Hf2SnSiO8 (I-4m2), -1.2% uniaxial strain along [110]
functional: PET-OMAD-S (machine-learned potential)
strain-induced change in total energy: 0.650 meV per atom
uniaxial stress (+ tensile, − compressive): -1.460 GPa

Cd2InVO6 (C2/m), [001] axis strained uniaxially by -1%
functional: GGA-PBEsol
strain-induced change in total energy: 0.870 meV per atom
uniaxial stress (+ tensile, − compressive): -2.284 GPa